Computed values

Crystal & System & Method & Remark & Result \\
\hline
reaction Mo((CH3)3CN)2(HN(CH3)2)(NH)* → Mo((CH3)3CN)2(NH)* + HN(CH3)2* on Mo/N-terminated β-Mo2N(001) & - & harmonic transition-state theory on rev-vdW-DF2 & this method missed its lab check on barriers & log10 of the forward rate constant in s⁻¹ (200 °C) 10.1; log10 of the forward rate constant in s⁻¹ (300 °C) 10.6; log10 of the forward rate constant in s⁻¹ (400 °C) 11.0; log10 of the backward rate constant in s⁻¹ (300 °C, per site at unit coverages) 2.3 \\
amorphous indium-gallium oxide (3:1 In:Ga) & In atom (neighbours O at 2.02, 2.11, 2.12 and 2.18 Å; nearest metal Ga at 3.12 Å; 2.41 Å from the defect) at an O vacancy (charge +1; the missing O was bonded to 3 In; nearest metals In at 2.1 Å, In at 2.3 Å, In at 2.4 Å, In at 2.8 Å and Ga at 3.7 Å) & HSE06 on r2SCAN geometries & a learned potential made the glass; it may ionize in a larger cell; this form is never the stable one in HSE06 & net s spin on the atom (in its PAW sphere) 0.015 electrons; net p spin on the atom (in its PAW sphere) 0.008 electrons; net d spin on the atom (in its PAW sphere) 0.003 electrons \\